Calculated properties

Formula; Symmetry; Case; Functional; Remark; Result
Te4As3PS2; Cm, No. 8; -; rVV10; -; "mass per unit volume 5.144 g cm⁻³; average nearest-neighbor distance ⟨d_NN⟩ 2.622 angstrom; lattice parameter a 19.60 angstrom; cell parameter along the b axis 3.960 angstrom; c-axis lattice parameter 6.961 angstrom; angle β between the conventional lattice vectors a and c 97.34 °"
ScIrGa; Pnma, No. 62; Ge_Ga, 1 in 8; vdW-DF3-opt1; doubtful: it includes the strain energy of another functional's geometry; substitution energy E_sub -0.1 eV
Y2RhGa3; P63/mmc; -; r2SCAN+rVV10; -; mean density of states in a window of roughly ±0.4 eV centred on E_F 0.573 states/eV per atom
Ga3NP2; R3, No. 146; O_i (q = 0), 24-atom cell; DFT-r2SCAN; -; maximum host-atom displacement Δr_max 0.424 angstrom
ordered Sc2CS0.5Se0.5; P-6m2, No. 187; (11-20)-oriented surface, 8.6 Å film; r2SCAN+SOC; -; electron affinity χ 3.8 eV
HfZr2CN2; I4/mmm, No. 139; -; DFT-PBEsol; -; mean density of states in a window of roughly ±0.2 eV centred on E_F 0.262 states/eV per atom
lithium oxide; P4_2/mnm, No. 136; N_O, 1 in 8; DFT-PBEsol; -; calculated energy separation between the highest filled and lowest empty states 0.093 eV
Sb2AsS2; C2/m, No. 12; Si_As, 1 in 6; SOGGA; doubtful: it includes the strain energy of another functional's geometry; substitution energy E_sub 0.9 eV
WCr; Pm-3m, No. 221; (110)-oriented surface, 4.2 Å film; DFT-r2SCAN; -; "average nearest-neighbor distance ⟨d_NN⟩ 2.438 angstrom; distance between the top and bottom atomic planes of the slab 1.990 angstrom; shortest interatomic distance 2.438 angstrom"
Si7C5Ge2; Imm2, No. 44; -; DFT (LDA); -; mean density of states in a window of roughly ±0.4 eV centred on E_F 0.115 states/eV per atom
NbAlC; P4/nmm, No. 129; (110)-oriented surface, 8.9 Å film; PET-OMAD-S (machine-learned potential); -; specific surface energy 1.3 J m⁻²
Sc6Al2N; Fm-3m, No. 225; Va_Sc (q = 0), 36-atom cell; HISS; -; mean density of states in a window of roughly ±0.4 eV centred on E_F 0.656 states/eV per atom
LaSc2In3; P4/mmm; (101) surface, 10.3 Å film; DFT-PBEsol; -; mean density of states in a window of roughly ±0.2 eV centred on E_F 0.918 states/eV per atom
ordered Na0.5Li0.5VSe1.25S0.75; Cm, No. 8; -; HSE12; doubtful: it includes the strain energy of another functional's geometry; enthalpy of mixing ΔH_mix from the P-3m1 end members NaLiV2S4 and NaLiV2Se4 13.59 meV/atom
Sn2Te5; C2/m, No. 12; (100)-oriented surface, 17.5 Å film; DFT (LDA); doubtful: it includes the strain energy of another functional's geometry; specific surface energy 0.2 J m⁻²
Li3LuBr6; C2, No. 5; O_i (q = 0), 50-atom cell; DFT-HSE06; -; "calculated max. energy gap near E_F 4.285 eV; calculated energy separation between the highest filled and lowest empty states 4.285 eV"